Calculated properties

We ran RPBE//rev-vdW-DF2 on cyclo[C(CC)CCCCHCH](ads) → CCHCHC(CC)CC(ads) on Ru(10-11) and found that its activation barrier from the adsorbed reactant is 0.81 eV.
We ran r²SCAN+rVV10//rev-vdW-DF2 on SiHCl3* → SiCl3* + H* on Mo(321) (remark: the same calculation in rev-vdW-DF2 missed its lab check; the path may rise further; it probably has a faster way to split; only an estimate, as no saddle converged; further bonds break past the saddle) and found that its activation barrier from the adsorbed reactant is 0.11 eV and its energy of the transition state relative to the gas-phase reactant is -0.88 eV.